When Ta$_4$Co$_5$ [I4/mmm, tetragonal] is calculated with r2SCAN, the Fermi-level density of states g(E$_F$) in the presence of SOC is 0.46 per eV per atom and the cohesive energy with SOC is 5.97 eV/atom.
We ran r2SCAN on FePd$_6$Zn$_2$ [P4$_2$/mnm, tetragonal] and found that its μ$_{0M}$ is 0.38 T and its Fermi-level spin polarization is -12 %.